formula & space group & system & functional & remark & result \\
\hline
amorphous HfO$_2$ initially with 6.7 OH per nm², after 3.3 per nm² of the OH were replaced with Br & - & recoil ejection of Hf from the surface, kick along the outward normal to the Hf atom, which has 5 Hf-O and 2 Hf-Br bonds to the surface and lies 3.55 Å below the highest atom, 1.19 nm² cell at 0 K, one trajectory after a recoil of 22.43 eV, the departing fragment being the kicked atoms with any ligands that hung on them, less any that have broken away & r2SCAN molecular dynamics & may be off, as the trajectory didn't conserve energy well; a learned potential made the glass & kinetic energy of the departing fragment along the normal (at 11.8 fs) 19.73 eV; kinetic energy of the departing fragment along the normal (at 22.3 fs) 15.92 eV; kinetic energy of the departing fragment along the normal (at 35.8 fs) 12.39 eV; kinetic energy of the departing fragment along the normal (at 49.3 fs) 10.52 eV; kinetic energy of the departing fragment along the normal (at 64.64 fs) 9.37 eV; kinetic energy of the departing fragment along the normal (at 80.17 fs) 8.62 eV \\
cubic gallium arsenide & - & substitutional O on the As site adjacent to an As-on-Ga antisite defect ($\mathrm{O_{As}}$–$\mathrm{As_{Ga}}$), charge -1, atom: Ga with 1 O at 1.89 Å and 3 As at 2.44 to 2.56 Å, 1.9 Å from the defect & HSE06 ΔSCF on r2SCAN geometries & such values missed their lab check, which had only other elements; one k-point can split like atoms by about 0.3 eV; it probably gave Ga-O's shift in GaAs the wrong sign & core-level Ga 2p binding-energy shift (relative to the perfect crystal) -0.14 eV \\
reaction Zr(cyclo[C(CH2)CHCHCHCH])(CH3O)(MeCp)(CH3)* → Zr(CH3O)(MeCp)(CH3)* + cyclo[C(CH2)CHCHCHCH]* on Si-terminated ZrSi2(021) (axes c < a < b) & - & - & rev-vdW-DF2 & this method missed its lab check & activation barrier from the adsorbed reactant 1.39 eV \\
4H-silicon carbide & - & Si-on-C antisite defect adjacent to a Si-on-C antisite defect ($\mathrm{Si_{C}}$–$\mathrm{Si_{C}}$), 4H polytype, charge +1, spin 1/2, on the hexagonal site of C and the hexagonal site of C, about Cs symmetry, nucleus: Si with 4 C at 1.86 to 1.89 Å, 3.75 Å from the atom with the most spin, mean of 2 alike & DD-PBE0 on HSE06 geometries & - & net spin on the atom (in its Voronoi cell) 0.004 electrons \\
TS of the protolysis SiCl$_2$F$_2$(g) + HF(g) → SiClF$_3$(g) + HCl(g) & - & singlet path & ωB97X-D3(BJ) & - & magnitude of the imaginary frequency 738 cm-1; total Hirshfeld charge on the first reactant's atoms -0.02 e \\
alpha-Al2O3 & R-3c & As on O's site, net spin 1 μB at charge +4 and 0 μB at charge +3 & HISS & it has rearranged away from the named sites; an unsure charge correction; such barriers missed their lab check, and real ones can be far lower & Marcus capture barrier (electron capture at charge +4) 2.41 eV; classical capture barrier from the configuration-coordinate curves (hole capture at charge +3) 0.80 eV; Marcus capture barrier (hole capture at charge +3) 0.53 eV \\
gas-phase ligand exchange Co(acac)2 + SiCl$_4$ → Co(acac)Cl + SiCl$_3$OC(CH$_3$)(CHC(CH$_3$)(O)) & - & acac: acetylacetonate & PBE0-D3(BJ)//ωB97X-D3(BJ) & not checked against measurements & reaction enthalpy at 298 K 57.5 kJ/mol \\
HZO & Pc, no. 7 & substitutional N on the O site adjacent to substitutional N on the O site ($\mathrm{N_{O}}$–$\mathrm{N_{O}}$), polar orthorhombic phase, Hf and Zr in alternate (001) planes, charge +1, spin 1/2, on the O site with 1 Hf and 2 Zr at a mean 2.11 Å and the O site with 1 Hf and 2 Zr at a mean 2.11 Å, about C1 symmetry, nucleus: Hf with 6 O at 2.05 to 2.23 Å and 2 N at 2.16 to 2.90 Å, 2.16 Å from the atom with the most spin & r2SCAN on HSE06 geometries & - & net spin on the atom (in its Voronoi cell) 0.002 electrons \\
GaF$_3$(01$\bar{1}$2) (6-fold coordinated site) & - & reaction Ga(HCOO)2* + F* → Ga vacancy + GaF(HCOO)2(g) at a top Ga atom (originally bonded to 6 F), 2.01 nm² cell & RPBE//r2SCAN+rVV10 & not checked against measurements; a state may be metastable & desorption energy of the etch product 2.03 eV \\
elementary step Al(C$_2$H$_5$)$_3$* ⟶ Al(C$_2$H$_5$)$_2$* + C$_2$H$_5$* on Al$_3$Ta(110) (Al termination) precovered with 2.9 N(CH$_3$)$_2$/nm² & - & 1.4 nm² cell & RPBE//rev-vdW-DF2 & the layer rearranges into a higher form than its reference, and a lower one may exist; any barrier to entering the layer is left out & energy of the transition state relative to the gas-phase reactant 1.63 eV \\
molybdenum monocarbide & P$\bar{6}$m2, no. 187 & vacancy-assisted Ga migration, on C's site, paired with a vacancy of C & PBEsol on r2SCAN geometries & not checked against measurements; activation energies built on it missed their lab check & migration barrier (within the (001) plane) 2.23 eV; upper bound on the migration barrier (in all three dimensions) 5.20 eV; top of the highest hop in which the guest moves (above the lowest guest-vacancy pair) 1.65 eV \\
platinum & Fm$\bar{3}$m, no. 225 & [010] step on the (100) surface, unreconstructed, one layer high, from the vicinal (701) surface with terraces 13.7 Å wide & RPBE on rescaled PBEsol geometries & the same calculation in r2SCAN+rVV10 missed its lab check & step formation energy per period 130 meV; step formation energy per length 32.6 meV/Å \\
periclase (magnesium oxide) & - & substitutional Rh on the Mg site ($\mathrm{Rh_{Mg}}$), charge 0, spin 1/2, about D4h symmetry, nucleus: O with 5 Mg at 1.98 to 2.09 Å and 1 Rh at 2.28 Å, 2.28 Å from the atom with the most spin, mean of 2 alike & PBEsol on HSE06 geometries & - & isotropic ¹⁷O hyperfine coupling a -80.0 MHz; axial ¹⁷O hyperfine coupling b (A∥ = a + 2b) -16.5 MHz; quadrupole coupling eQVzz/h of ¹⁷O -1.42 MHz; net spin on the atom (in its Voronoi cell) 0.106 electrons \\
β-gallium oxide & - & substitutional Ca on the Ga site adjacent to substitutional Be on the Ga site ($\mathrm{Ca_{Ga}}$–$\mathrm{Be_{Ga}}$), charge -1, spin 1/2, on the Ga site with 4 O at a mean 1.84 Å and the Ga site with 6 O at a mean 2.00 Å, about C1 symmetry, nucleus: O with 1 Be at 1.63 Å and 2 Ga at 1.84 to 1.93 Å, 2.41 Å from the atom with the most spin & DD-PBE0 on HSE06 geometries & - & isotropic ¹⁷O hyperfine coupling a -19.9 MHz; axial ¹⁷O hyperfine coupling b (A∥ = a + 2b) -17.1 MHz; quadrupole coupling eQVzz/h of ¹⁷O 4.82 MHz; net spin on the atom (in its Voronoi cell) 0.097 electrons \\
RuAl & Pm-3m & La migration by the vacancy mechanism, on Al's site, paired with a vacancy of Al & RPBE on r2SCAN geometries & not checked against measurements; a structure wasn't relaxed in its final electronic state; the vacancy wasn't relaxed in its final electronic state; in the lowest pair an atom of Ru has filled the Al vacancy and left its own site empty & solute-vacancy binding energy (positive if they attract) 0.97 eV \\
ruthenium & P6$_3$/mmc, no. 194 & atomic silicon adsorbed on the (0001) surface, unreconstructed, with the B step (close-packed, with a triangular microfacet), on the vicinal (01-19) surface with terraces 10.5 Å wide on average, between A and B steps in turn, one Si per 8.1 Å of step, with Si at the step, in an fcc hollow, bonded to 2 Ru of the step's edge and 1 Ru of the terrace & GGA-PBEsol & not checked against measurements; on a coarse k-mesh; may be a saddle & energy above its best site at the step 1.11 eV \\